Computed values

rev-vdW-DF2 gives SiH2CH3 adsorbed on the Si-terminated (111) face of CoSi2 after preadsorption of 5.4 CH3 species per nm² (surface cell area 1.12 nm²) (remark: the surface itself rearranges) a Bader charge on the adsorbate (net) of -0.16 e, a Δφ on adsorption of -0.23 eV and a highest-frequency harmonic mode of the adsorbate of 3040 cm⁻¹.
rev-vdW-DF2 predicts that CH2OH adsorbed on the (211) face of iridium after preadsorption of 1.6 C5H4CH3 groups per nm² (surface cell area 1.82 nm²) has a Bader charge on the adsorbate (net) of -0.16 e, a Δφ on adsorption of -0.16 eV and a highest-frequency harmonic mode of the adsorbate of 3566 cm⁻¹.
rev-vdW-DF2 gives CH3CCH2/HfN(100) with mixed Hf/N termination a Bader charge on the adsorbate (net) of -0.72 e, an adsorption-induced work function shift Δφ for a surface area of 1.03 nm² per adsorbate of 0.14 eV and a highest-frequency harmonic mode of the adsorbate of 3006 cm⁻¹.
rev-vdW-DF2 predicts that Ni(dmap)2 adsorbed on Al/Ni-terminated NiAl(110) precovered with 1.8 dmap per nm² (1.64 nm² cell, dmap: 1-dimethylamino-2-propoxide) (remark: the search may have missed a lower arrangement of the layer) has a Bader charge on the adsorbate (net) of 0.00 e, a Δφ on adsorption of -0.11 eV and a highest-frequency harmonic mode of the adsorbate of 3062 cm⁻¹.
rev-vdW-DF2 gives N atom adsorbed on Ru(0001) at a C2H5 precoverage of 4.9 nm⁻² (surface cell area 1.02 nm²) (remark: the layer has a lower arrangement that the search missed; the search may have missed a lower arrangement of the layer) a Bader charge on the adsorbate (net) of -0.87 e, a Δφ on adsorption of 0.12 eV and a highest-frequency harmonic mode of the adsorbate of 552 cm⁻¹.
rev-vdW-DF2 predicts that CHC(C)O/RuAl(110) with mixed Al/Ru termination has a Bader charge on the adsorbate (net) of -1.48 e, an adsorption-induced work function shift Δφ for a surface area of 1.01 nm² per adsorbate of 0.56 eV and a highest-frequency harmonic mode of the adsorbate of 2935 cm⁻¹.
rev-vdW-DF2 predicts that MoBr4 on the Si-terminated (110) surface of Mo3Si precovered with 17.7 Mo/nm² (surface cell area 1.35 nm²) (remark: an adsorbed state may be short-lived; it may split as it lands) has a Bader charge on the adsorbate (net) of -1.46 e, a Δφ on adsorption of -0.02 eV and a highest-frequency harmonic mode of the adsorbate of 227 cm⁻¹.
rev-vdW-DF2 gives CHCHCC on Al-terminated Ni2Al3(10-11) a Bader charge on the adsorbate (net) of -3.83 e, an adsorption-induced work function shift Δφ for a surface area of 1.21 nm² per adsorbate of 0.22 eV and a highest-frequency harmonic mode of the adsorbate of 2962 cm⁻¹.
rev-vdW-DF2 gives cyclo[C(CH3)N(CH3)SiHN(CH3)] adsorbed on Ni/Si-terminated NiSi(010) (axes b < a < c) a Bader charge on the adsorbate (net) of -0.83 e, an adsorption-induced work function shift Δφ for a surface area of 1.16 nm² per adsorbate of -1.10 eV and a highest-frequency harmonic mode of the adsorbate of 3031 cm⁻¹.
r2SCAN+rVV10 predicts that the CF2 adsorption complex on clean Ni(100) (intact molecule, surface coverage 1.04 nm^-2) (remark: at best metastable, as a reacted form is lower in r2SCAN+rVV10) has a Bader charge on the adsorbate (net, positive for electron loss) of -0.39 e, a ΔΦ of 0.17 eV and an adsorbate magnetic moment, Hirshfeld spin analysis, magnitude of 0.16 μB.
rev-vdW-DF2 predicts that H adsorbed on the Al/Co-terminated CoAl(110) surface with 17.6 preadsorbed Co atoms per nm² (surface cell area 0.91 nm²) has a Bader charge on the adsorbate (net) of -0.31 e, a Δφ on adsorption of 0.00 eV and a highest-frequency harmonic mode of the adsorbate of 1067 cm⁻¹.
rev-vdW-DF2 gives NO on Mo(110) with 4.5 preadsorbed N(CH3)2 per nm² (surface cell area 1.12 nm²) (remark: the layer rearranges into a higher form than its reference, and a lower one may exist) a Bader charge on the adsorbate (net) of -1.41 e, a Δφ on adsorption of 0.11 eV and a highest-frequency harmonic mode of the adsorbate of 818 cm⁻¹.